Calculated properties

- amorphous InGaZnO₄ surface model (OH coverage = 6.9 nm⁻²), loss peak (mostly the antisymmetric C-H stretch of CH3 bonded to C) in the infrared difference spectrum (after less before, reacting groups only, field normal to the surface, 20 cm-1 line width) of the step O-H* + O-SiH2(NEt2)* → (O)2SiH2* + HNEt2 (earlier: SiH2(NEt2)2 binds at O-H and loses NEt2 as HNEt2), cell area 1.2 nm²: r2SCAN+rVV10 (remark: such values missed their lab check in r2SCAN+rVV10; one small patch, and a learned potential made the glass; the product may have lower forms) harmonic wavenumber 3094 cm-1
- α-cristobalite SiO2(101) with 4.9 single silanols per nm², loss peak (mostly the O-H stretch of weakly hydrogen-bonded OH bonded to Si; the lower in wavenumber of 2 such) in the infrared difference spectrum (after less before, reacting groups only, field normal to the surface, 20 cm-1 line width) of the step O-H* + Mo(NMe2)4 → O-Mo(NMe2)3* + HNMe2, 1.6 nm² cell: r2SCAN+rVV10 (remark: such values missed their lab check in r2SCAN+rVV10; the product may have lower forms) harmonic wavenumber 3697 cm-1
- hydroxylated monoclinic HfO2(-111), with 2.3 terminal OH and 2.3 bridging OH per nm², band of the bend of OH bonded to two Hf (the 5th highest in wavenumber of 6 such; one mode per cell) at the reacting site after the step O-H* + TaCl5 → O-TaCl4* + HCl, 1.3 nm² cell: DFT (PBEsol) (remark: such values missed their lab check in r2SCAN+rVV10; the product may have lower forms; less sure, as it couples to atoms that were held) harmonic wavenumber 911 cm-1
- c-Si, B–Mn complex (B_Si–Mnᵢ), charge 0, Cs but nearly C3v symmetry, local vibrational mode: the highest of 3: PBEsol at r2SCAN's lattice harmonic wavenumber (64-site cell, one k-point) 648 cm-1
- Ru(0001), with a quarter layer of O in hcp hollows (2×2), band of the antisymmetric deformation of CH3 bonded to Pt (mixed with the bend of CH bonded to two C and Pt; 6 modes per cell) at the reacting site after the step Pt(MeCp)Me3 → C9H15Pt* + H* (Pt(MeCp)Me3 dissociates at a C-H bond of the ring's methyl), 1.0 nm² cell: DFT (PBEsol) (remark: such values missed their lab check in r2SCAN+rVV10; the product may have lower forms) harmonic wavenumber (intensity-weighted mean) 1387 cm-1
- β-Si₃N₄(0001) covered with NH₂ (6.0 nm⁻²) and NH (6.0 nm⁻²), band of the symmetric N-H stretch of weakly hydrogen-bonded NH2 bonded to Hf and Si (one mode per cell) at the reacting site before the step N-Hf(NH2)(NEtMe)2* + NH3 → N-Hf(NH2)2(NEtMe)* + HNEtMe (earlier: Hf(NEtMe)4 binds at N-H and loses NEtMe as HNEtMe, then NH3 replaces the grafted group's NEtMe with NH2, releasing HNEtMe), cell area 1.5 nm²: rev-vdW-DF2 (remark: such values missed their lab check in r2SCAN+rVV10) harmonic wavenumber 3346 cm-1
- bare α-Al2O3(0001), band of the rock of CH3 bonded to N (the 3rd highest in wavenumber of 4 such; one mode per cell) at the reacting site after the step SiMe2(NMe2)2 → SiMe2(NMe2)* + NMe2*, 1.4 nm² cell: rev-vdW-DF2 (remark: such values missed their lab check in r2SCAN+rVV10; other bonds also changed, which the equation doesn't show; the product may have lower forms) harmonic wavenumber 1160 cm-1
- 2H-WSe₂, Cl–H complex (Cl_Se–Hᵢ), 2H polytype, at the measured lattice, charge 0, Cs symmetry, local vibrational mode: the highest of 3, mainly a stretch of W-H: DFT (r2SCAN) harmonic wavenumber 2369 cm-1, harmonic wavenumber (D in place of the defect's H) 1680 cm-1
- germanium (100)-(2×1) surface with one OH group and one hydrogen atom per dimer and the groups lined up on one side of the row, gain peak (mostly the antisymmetric C-H stretch of CH3 bonded to N; the lower in wavenumber of 2 such) in the infrared difference spectrum (after less before, reacting groups only, field normal to the surface, 20 cm-1 line width) of the step O-H* + Hf(NMe2)4 → O-Hf(NMe2)3* + HNMe2, cell area 1.3 nm²: r2SCAN+rVV10 (remark: the product may have lower forms) harmonic wavenumber 2971 cm-1
- Mo(110) with no preadsorbed species, band of the umbrella of CH3 bonded to three Mo (mixed with the antisymmetric deformation of CH3 bonded to three Mo; one mode per cell) at the reacting site after the step GaMe3 → GaMe2* + Me*, cell area 1.1 nm²: rev-vdW-DF2 (remark: such values missed their lab check in r2SCAN+rVV10; the product may have lower forms) harmonic wavenumber 1208 cm-1
- wurtzite AlN, Si–vacancy complex (Si_Al–V_N), charge -1, Cs symmetry, local vibrational mode: the highest of 2, mostly of atoms other than the defect's Si, in a phonon gap: HSE06 at r2SCAN's lattice (remark: its lab check passed, but had no case like this) harmonic wavenumber 605 cm-1